At the DFT-r2SCAN level, La3N2Se (No. 63) shows a NN La–N separation of 2.26 Å and a NN La–Se separation of 3.20 Å.
At the r2SCAN+U level, lithium manganese neptunium oxide (Li2MnNpO6) (No. 1) shows a depth of the opposite-spin VBM below the overall VBM of 0.49 eV and an opposite-spin conduction band edge above the CBM of 0.09 eV.
According to DFT-r2SCAN, BaIn11Ga intermetallic (No. 12) has a Ga 4s orbital occupancy per atom of 1.3, a band center ε_4s − E_F of occupied Ga states of -5.36 eV, a Ga 4p orbital occupancy per atom of 1.9 and a band center ε_4p − E_F of occupied Ga states of -3.94 eV.
According to r2SCAN+rVV10 shifted to the HSE06 gap, lithium strontium plutonium selenide (LiSrPuSe3) (No. 11) has a calculated E_onset − E_g of 0.38 eV, a direct absorption edge (α = 10 μm⁻¹) of 3.26 eV, a direct absorption coefficient at 589 nm of 4.0 per μm and an ideal PCE at 0.5 μm absorber thickness (direct transitions only) of 19.5 %.
At the DFT-r2SCAN level, Y2Au2GeSi (No. 156) shows a R at λ = 450 nm of 49 %, a R at λ = 550 nm of 61 %, a R at λ = 633 nm of 63 % and a R at λ = 650 nm of 63 %.
According to DFT-r2SCAN, VRu intermetallic (No. 51) has an average QTAIM atomic volume of V of 9.4 Å^3 and an average QTAIM atomic volume of Ru of 17.5 Å^3.
According to DFT-r2SCAN, SrIrO3 (C2/c) has a cell volume per atom of 13.5 Å^3/atom.
According to DFT-r2SCAN, Ca8Ag2Al intermetallic (No. 12) (remark: elastically unstable) has a calculated density of 2.57 g/cm3.
According to DFT-r2SCAN, LaPtSn2 intermetallic (No. 11) has a N(E_F) with SOC of 0.36 per eV per atom.
According to r2SCAN+rVV10 shifted to the HSE06 gap, Tl2CeAcS4 (P2/m) has a direct absorption edge (α = 1 μm⁻¹) of 2.99 eV, a calculated E_onset − E_g of 0.39 eV, a direct absorption edge (α = 10 μm⁻¹) of 5.09 eV, a direct absorption coefficient at 589 nm of 0.00 per μm and an ideal PCE at 0.5 μm absorber thickness (direct transitions only) of 2.8 %.
According to r2SCAN+rVV10, Pt2SbS6 (No. 12) has a cell volume per atom of 20.8 Å^3/atom.
According to DFT-r2SCAN, cesium silver sulfide (CsAg3S2) (No. 12) has a Cs 5p orbital occupancy per atom of 6.0, an occupied Cs 5p band centre relative to the VBM of -8.75 eV, an Ag 4d orbital occupancy per atom of 9.8, an occupied Ag 4d band centre relative to the VBM of -3.88 eV, a S 3p orbital occupancy per atom of 5.0 and an occupied S 3p band centre relative to the VBM of -2.68 eV.
According to DFT-r2SCAN, calcium palladium phosphide (CaPd3P) (No. 129) has an ω_p of 3.48 eV, a Fermi-surface rms average of v_F of 4.27 ×10⁵ m/s, a product of resistivity and mean free path of 18.9 ×10⁻¹⁶ Ω m², a minimum plasma frequency of 3.39 eV, a maximum plasma frequency of 3.66 eV and a resistivity–mean free path product along the best axis of 15.4 ×10⁻¹⁶ Ω m².
According to DFT-r2SCAN, C15 NpFe2 has an on-site magnetic moment m_Np of -3.91 μ_B and an on-site magnetic moment m_Fe of 2.50 μ_B. Experimentally, it has an ordered moment of 1.09 μB (for Np, neutron scattering) and an ordered moment of 1.35 μB (for Fe).
According to DFT-r2SCAN, scandium magnesium boride (Sc2MgB6) (No. 191) (remark: metallic, and in good metals electrons carry most of the heat) has a κ_e (Wiedemann–Franz, 300 K) of 53 W/m·K, a Pugh's ratio B/G of 0.99, a speed of sound (longitudinal) of 11.3 km/s, a shear wave velocity of 7.41 km/s, an average sound velocity of 8.11 km/s, a T_Debye of 1125 K and a minimum phonon thermal conductivity of 3.2 W/m·K.
According to DFT-r2SCAN, YZnIn intermetallic (No. 187) has a ρλ along the worst axis of 15.9 ×10⁻¹⁶ Ω m² and a spin polarization P of the electric current of -8 %.